Si–O bond cleavage in Si(OH)F₂-OH by F⁻ in aqueous solution, 3 added explicit waters, c(etchant) = 1 mol/L, associative path instead of the lowest path located
functional: LC-ωPBE-D3(BJ)/SMD//B3LYP-D4
remark: this method missed its lab check
maximum Gibbs energy rise from the reactants or any minimum to a later transition state at 25 °C: 82.1 kJ/mol